Computed values

CH6BF4N3 (space group R3m, #160) (P = 3 GPa) was studied in DFT (r2SCAN), where its harmonic mean of the directional hole effective masses equals 3.050 m₀. Mo2Ru3 (space group I4/mmm) was studied in RPA@r2SCAN, where its formation energy per atom equals 0.2 eV atom⁻¹. Within DFT (PBEsol), Sn4S2SeTe (space group R3m) is found to have a formation energy per atom of -0.4 eV atom⁻¹. Within DFT (r2SCAN), BaSrO2 (space group P4/mmm, #123) is found to have a formation energy per atom of -2.8 eV atom⁻¹.